## K<sub>2</sub>NaTe<sub>2</sub>I in P6<sub>3</sub>/mmc, #194
r2SCAN+rVV10 with the gap of HSE06, with independent particles results
imaginary refractive index k of the film at 193 nm: 1.22
n (film, λ = 193 nm): 1.88